Ba2LaBiO6 (C2/m): theory against experiment

Band gap. Calculations give 3.72 eV with GW (G₀W₀@r2SCAN), 2.75 eV with r2SCAN+D4, 1.88 eV with PBE, 2.08 eV with LDA, 2.83 eV with mBJ, 3.51 eV with HSE06, 2.65 eV with r2SCAN+D3(BJ)-ATM, 2.62 eV with r²SCAN, 2.20 eV with WC, 3.32 eV with MGGAC, 4.20 eV with HSE12, 4.26 eV with DD-r2SCANH with spin-orbit coupling, 2.01 eV with PBEsol and 3.91 eV with evGW0@r2SCAN. Experiment gives 1.77 eV (optical gap, monoclinic double perovskite, powder, diffuse reflectance).